r²SCAN+rVV10 predicts that Cd4TeSe3 (space group P-43m) has a calculated band-gap energy of 0.91 eV.